Calculated properties

At the TASK level, an extra carbon atom in an interstitial position near the SiO2/SiC(11-20) boundary (4H polytype) (interface 1, 0.9 Å inside the a-SiO2, the +2 charge state binding to 1 C and 2 Si, the -2 state to 1 C and 2 Si) (remark: one site in one model; includes a wider rearrangement of the stack; the defect moves or rebonds away from this site; the same calculation in HSE06 missed its lab check) shows a transition level above valence band of 4H-SiC (0/-1) of 2.05 eV.